Simulation summary

Within r²SCAN on HSE06 geometries, an oxygen divacancy (VO–VO) in Si2N2O [Cmc21, #36] (charge -1, spin 1/2, about Cs symmetry, nucleus: N with 3 Si at 1.72 to 1.83 Å, 1.83 Å from the atom with the most spin, mean of 2 alike) (remark: in a test radical the isotropic part was over 25% off the all-electron value) is found to have an isotropic ¹⁴N hyperfine coupling a of 17.1 MHz and an axial ¹⁴N hyperfine coupling b (A∥ = a + 2b) of 0.89 MHz.

A Mn atom occupying a Si lattice site (MnSi) in beta-Si3N4 (charge -2, spin 5/2, about Cs symmetry, nucleus: N with 2 Si at 1.64 Å and 1 Mn at 1.99 Å, 1.99 Å from the atom with the most spin) was studied in HSE06, where its isotropic ¹⁴N hyperfine coupling a equals 1.12 MHz, its axial ¹⁴N hyperfine coupling b (A∥ = a + 2b) equals 0.45 MHz, its quadrupole coupling eQVzz/h of ¹⁴N equals 1.44 MHz, its field-gradient asymmetry η equals 0.48, its net spin on the atom (in its Voronoi cell) equals 0.074 electrons and its net s spin on the atom (in its PAW sphere) equals 0.001 electrons.

Within PBEsol on HSE06 geometries, N on a lattice site (NGe) in diamond-cubic Ge [Fd-3m, #227] (at the measured lattice, charge 0, spin 1/2, about C3v symmetry, nucleus: N with 4 Ge at 2.10 to 2.13 Å, part of the defect, 2.12 Å from the atom with the most spin) (remark: probably depends on the cell's size; sensitive to the k-mesh) is found to have an isotropic ¹⁴N hyperfine coupling a of 129 MHz, an axial ¹⁴N hyperfine coupling b (A∥ = a + 2b) of 0.40 MHz, a quadrupole coupling eQVzz/h of ¹⁴N of 0.24 MHz and a net spin on the atom (in its Voronoi cell) of 0.067 electrons.

The N-N pair (N_i–N_i) in 4H-SiC (4H polytype, charge -1, spin 1/2, about C1 symmetry, nucleus: N with 1 C at 1.40 Å and 2 Si at 1.68 to 1.76 Å, part of the defect, 2.17 Å from the atom with the most spin) was studied in HSE06 (remark: this charge is never the stable one), where its isotropic ¹⁴N hyperfine coupling a equals 2.32 MHz, its axial ¹⁴N hyperfine coupling b (A∥ = a + 2b) equals 3.64 MHz, its quadrupole coupling eQVzz/h of ¹⁴N equals 2.35 MHz, its field-gradient asymmetry η equals 0.82, its net spin on the atom (in its Voronoi cell) equals 0.067 electrons and its net s spin on the atom (in its PAW sphere) equals 0.002 electrons.

Within HSE06, the N-C pair (NO–CO) in α-Al2O3 [R-3c, #167] (charge +1, spin 1, about C1 symmetry, nucleus: N with 1 C at 1.37 Å and 3 Al at 1.90 to 2.05 Å, part of the defect, 1.37 Å from the atom with the most spin) (remark: the ground state is unsure) is found to have an isotropic ¹⁴N hyperfine coupling a of 3.14 MHz, an axial ¹⁴N hyperfine coupling b (A∥ = a + 2b) of 5.54 MHz, a quadrupole coupling eQVzz/h of ¹⁴N of 1.78 MHz, a field-gradient asymmetry η of 0.85, a net spin on the atom (in its Voronoi cell) of 0.371 electrons and a net s spin on the atom (in its PAW sphere) of 0.007 electrons.

N on O's site next to Si on Ga's site in InGaZnO4 [P2/m] (Ga and Zn ordered in rows, charge +1, spin 1/2, on the O site with 2 Ga and 2 Zn at a mean 2.03 Å, about C1 symmetry, nucleus: N with 1 Si at 1.76 Å, 1 Ga at 1.99 Å and 1 Zn at 2.04 Å, part of the defect and with the most spin) was studied in PBEsol on HSE06 geometries, where its isotropic ¹⁴N hyperfine coupling a equals 24.3 MHz, its axial ¹⁴N hyperfine coupling b (A∥ = a + 2b) equals 33.2 MHz, its quadrupole coupling eQVzz/h of ¹⁴N equals 3.32 MHz and its net spin on the atom (in its Voronoi cell) equals 0.700 electrons.

Within PBEsol on HSE06 geometries, a native N interstitial (N_i) in wurtzite GaN (charge +2, spin 1/2, about C1 symmetry, nucleus: N with 1 N at 1.18 Å and 2 Ga at 2.05 Å, part of the defect, 1.18 Å from the atom with the most spin) is found to have an isotropic ¹⁴N hyperfine coupling a of -0.41 MHz, an axial ¹⁴N hyperfine coupling b (A∥ = a + 2b) of 14.6 MHz, a quadrupole coupling eQVzz/h of ¹⁴N of 3.87 MHz and a net spin on the atom (in its Voronoi cell) of 0.256 electrons.

The N-N pair (NO–NO) in alpha-quartz SiO2 (charge +1, spin 1/2, about C1 symmetry, nucleus: N with 1 N at 1.38 Å and 2 Si at 1.85 to 1.86 Å, part of the defect, 1.38 Å from the atom with the most spin) was studied in r²SCAN on HSE06 geometries (remark: in a test radical the isotropic part was over 25% off the all-electron value), where its isotropic ¹⁴N hyperfine coupling a equals 31.3 MHz and its axial ¹⁴N hyperfine coupling b (A∥ = a + 2b) equals 24.6 MHz.

Within PBEsol on HSE06 geometries, the Si-N pair (SiIn–NO) in bixbyite In2O3 [Ia-3, #206] (charge +3, spin 1/2, on the In site with 6 O at a mean 2.19 Å, about C1 symmetry, nucleus: N with 1 O at 1.36 Å and 1 Si at 1.79 Å, part of the defect and with the most spin) is found to have an isotropic ¹⁴N hyperfine coupling a of 21.9 MHz, an axial ¹⁴N hyperfine coupling b (A∥ = a + 2b) of 32.8 MHz, a quadrupole coupling eQVzz/h of ¹⁴N of -4.64 MHz and a net spin on the atom (in its Voronoi cell) of 0.652 electrons.

Within DD-PBE0 on HSE06 geometries, a H interstitial defect (H_i) in c-BN (charge 0, spin 1/2, about C3v symmetry, nucleus: N with 4 B at 1.51 to 1.57 Å, 1.51 Å from the atom with the most spin, mean of 3 alike) is found to have an isotropic ¹⁴N hyperfine coupling a of -4.78 MHz, an axial ¹⁴N hyperfine coupling b (A∥ = a + 2b) of 1.46 MHz, a quadrupole coupling eQVzz/h of ¹⁴N of 0.77 MHz and a net spin on the atom (in its Voronoi cell) of 0.013 electrons.

Ge on N's site in wurtzite AlN [P63mc] (charge +1, spin 1, about Cs symmetry, nucleus: N with 4 Al at 1.87 to 1.91 Å, 3.14 Å from the atom with the most spin, mean of 2 alike) was studied in r²SCAN on HSE06 geometries (remark: in a test radical the isotropic part was over 25% off the all-electron value), where its isotropic ¹⁴N hyperfine coupling a equals 7.69 MHz and its axial ¹⁴N hyperfine coupling b (A∥ = a + 2b) equals 2.18 MHz.

Within HSE06, the O-N pair (O_i–N_i) in diamond cubic Si [Fd-3m, #227] (charge 0, spin 1/2, about Cs symmetry, nucleus: N with 3 Si at 1.72 to 1.75 Å, part of the defect, 1.72 Å from the atom with the most spin) (remark: this charge is never the stable one) is found to have an isotropic ¹⁴N hyperfine coupling a of 7.13 MHz, an axial ¹⁴N hyperfine coupling b (A∥ = a + 2b) of 0.86 MHz, a quadrupole coupling eQVzz/h of ¹⁴N of -2.20 MHz, a field-gradient asymmetry η of 0.48, a net spin on the atom (in its Voronoi cell) of 0.019 electrons and a net s spin on the atom (in its PAW sphere) of 0.002 electrons.